DFT results

tetragonal MnAcBaO₄ (I4mm) was studied in r2SCAN+U, where its mean Ba Bader volume equals 21.9 Å³, its mean Mn Bader volume equals 7.8 Å³, its mean Ac Bader volume equals 21.4 Å³ and its mean O Bader volume equals 13.4 Å³. tetragonal Ga₁₆Cu₃Sc₄ (P4/mmm) was studied in DFT-r2SCAN, where its mean Sc Bader volume equals 11.8 Å³, its mean Cu Bader volume equals 14.1 Å³ and its mean Ga Bader volume equals 18.4 Å³. Within DFT-r2SCAN, Sc3MgC (P63/mmc) is found to have a mean Sc Bader volume of 16.0 Å³, a mean Mg Bader volume of 37.5 Å³ and a mean C Bader volume of 18.5 Å³. Within DFT-r2SCAN, Y6CuSe3S2 (C2/m) is found to have a mean Y Bader volume of 16.0 Å³, a mean Cu Bader volume of 30.7 Å³, a mean Se Bader volume of 31.5 Å³ and a mean S Bader volume of 27.7 Å³.